DFT results

Calculations on Cl₂F₄K₂Sn (I4/mmm, tetragonal) with DFT (r2SCAN) yield a minimum tin–fluorine bond distance d_min of 1.98 angstrom, a minimum tin–chlorine bond distance d_min of 2.43 angstrom and a minimum potassium–fluorine bond distance d_min of 2.64 angstrom.
With DFT (r2SCAN), we obtain for Al₈Pd₂Sr (C2/m, monoclinic) a minimum palladium–aluminum bond distance d_min of 2.52 angstrom and a minimum strontium–aluminum bond distance d_min of 3.23 angstrom.
With r2SCAN+rVV10, we obtain for C₃₀H₂₂Cl₄CuN₈O₄ (P-1, triclinic) a minimum copper–oxygen bond distance d_min of 1.97 angstrom.
Calculations on Ga₃NbTi₄ (I4/mmm, tetragonal) with DFT (r2SCAN) yield a minimum titanium–gallium bond distance d_min of 2.70 angstrom and a minimum titanium–niobium bond distance d_min of 2.75 angstrom.
Calculations on Mn₁₅NiO₃₂ (R-3m, rhombohedral) with r2SCAN+U yield a minimum nickel–oxygen bond distance d_min of 1.88 angstrom and a minimum manganese–oxygen bond distance d_min of 1.90 angstrom.
Calculations on BiP₃S₂Y₆ (C2/m, monoclinic) with DFT (r2SCAN) yield a minimum yttrium–phosphorus bond distance d_min of 2.74 angstrom, a minimum yttrium–sulfur bond distance d_min of 2.84 angstrom and a minimum yttrium–bismuth bond distance d_min of 3.00 angstrom.
With DFT (r2SCAN), we obtain for In₉Mn₂ (P2₁/c, monoclinic) a minimum manganese–indium bond distance d_min of 2.80 angstrom.
Calculations on Na3Mn2TaS6 (C2/m) with DFT (r2SCAN) yield a minimum tantalum–sulfur bond distance d_min of 2.47 angstrom, a minimum manganese–sulfur bond distance d_min of 2.59 angstrom and a minimum sodium–sulfur bond distance d_min of 2.81 angstrom.
Calculations on Rb4AgPu3O12 (Im-3m) with DFT (r2SCAN) yield a minimum plutonium–oxygen bond distance d_min of 1.86 angstrom, a minimum silver–oxygen bond distance d_min of 2.46 angstrom and a minimum rubidium–oxygen bond distance d_min of 3.05 angstrom.
Calculations on LiAlF4 (C2/c) with DFT (r2SCAN) yield a minimum aluminum–fluorine bond distance d_min of 1.78 angstrom and a minimum lithium–fluorine bond distance d_min of 1.85 angstrom.
Calculations on Rb4Pu3ZrS8 (R-3m) with r2SCAN+rVV10 yield a minimum zirconium–sulfur bond distance d_min of 2.64 angstrom, a minimum plutonium–sulfur bond distance d_min of 2.80 angstrom and a minimum rubidium–sulfur bond distance d_min of 3.27 angstrom.
Calculations on Ta₂Te₆W (C2/m, monoclinic) with r2SCAN+rVV10 yield a minimum tantalum–tellurium bond distance d_min of 2.65 angstrom and a minimum tungsten–tellurium bond distance d_min of 2.80 angstrom.
With DFT (r2SCAN), we obtain for FeNiRh4 (Pmmm) a nearest-neighbour Rh–Rh distance of 2.58 angstrom, a minimum nickel–rhodium bond distance d_min of 2.62 angstrom and a minimum iron–rhodium bond distance d_min of 2.63 angstrom.
Calculations on FeMg₂Pt₅ (Pbam, orthorhombic) with DFT (r2SCAN) yield a minimum iron–platinum bond distance d_min of 2.61 angstrom and a minimum magnesium–platinum bond distance d_min of 2.69 angstrom.
With DFT (r2SCAN), we obtain for Ca₃Ni (Pnma, orthorhombic) a nearest-neighbour Ni–Ni distance of 2.36 angstrom and a minimum calcium–nickel bond distance d_min of 2.88 angstrom.
With DFT (r2SCAN), we obtain for SnY₂Zn₂ (Cmmm, orthorhombic) a nearest-neighbour Zn–Zn distance of 2.54 angstrom, a minimum zinc–tin bond distance d_min of 2.83 angstrom and a minimum yttrium–zinc bond distance d_min of 2.98 angstrom.
With DFT (r2SCAN), we obtain for Au₄CuSc₅ (P4/mmm, tetragonal) a minimum scandium–copper bond distance d_min of 2.84 angstrom and a minimum scandium–gold bond distance d_min of 2.91 angstrom.
With DFT (r2SCAN), we obtain for La₆Pt₂Rh (P2₁/c, monoclinic) a minimum lanthanum–rhodium bond distance d_min of 2.78 angstrom and a minimum lanthanum–platinum bond distance d_min of 2.95 angstrom.
Calculations on AgCu₄Ga₃La₂ (P-4m2, tetragonal) with DFT (r2SCAN) yield a minimum copper–gallium bond distance d_min of 2.42 angstrom, a minimum copper–silver bond distance d_min of 2.55 angstrom and a minimum lanthanum–copper bond distance d_min of 3.24 angstrom.
With DFT (r2SCAN), we obtain for HfNi₉Ti₂ (P4/mmm, tetragonal) a nearest-neighbour Ni–Ni distance of 2.52 angstrom, a minimum titanium–nickel bond distance d_min of 2.52 angstrom and a minimum hafnium–nickel bond distance d_min of 2.56 angstrom.
Calculations on CuF₇FeRa (C2, monoclinic) with r2SCAN+U yield a minimum copper–fluorine bond distance d_min of 1.84 angstrom, a minimum iron–fluorine bond distance d_min of 1.88 angstrom and a minimum radium–fluorine bond distance d_min of 2.75 angstrom.
With r2SCAN+rVV10, we obtain for K2DyTmSe4 (P2/m) a minimum thulium–selenium bond distance d_min of 2.84 angstrom, a minimum dysprosium–selenium bond distance d_min of 2.86 angstrom and a minimum potassium–selenium bond distance d_min of 3.25 angstrom.
Calculations on As₂BaTe₄ (Fdd2, orthorhombic) with r2SCAN+rVV10 yield a minimum arsenic–tellurium bond distance d_min of 2.59 angstrom and a minimum barium–tellurium bond distance d_min of 3.51 angstrom.
Calculations on Eu₄K₂Na₂O₁₃Ta₂ (C2/c, monoclinic) with DFT (r2SCAN) yield a minimum tantalum–oxygen bond distance d_min of 1.84 angstrom, a minimum sodium–oxygen bond distance d_min of 2.26 angstrom, a minimum europium–oxygen bond distance d_min of 2.35 angstrom and a minimum potassium–oxygen bond distance d_min of 2.80 angstrom.